DFT results

crystal & system & theory & remark & Fermi level above the 4H-SiC VBM at which charge states +2 and +1 have equal formation energy [eV] \\
\hline
Si occupying one C site near the interface between (1$\bar{1}$00)-oriented 4H-SiC and its SiO$_{2}$ overlayer & interface 1, 1.9 Å deep in SiC (4H polytype), site with Si coordination number 4 & TASK & one site in one model; one charge is only metastable; the same calculation in HSE06 missed its lab check & -0.49 \\